- Cu Σ5 (310)[001] symmetric tilt grain boundary (fcc), loading along the GB normal at 0 K, no Poisson relaxation, 40-site bicrystal cell, narrowest dimension 3.6 Å, GB separation 12 Å, cutoff 520 eV, strain from clean bicrystal length L_0, σ > 0 in tension: DFT-r2SCAN normal stress σ at a strain of 15.75% 17.6 GPa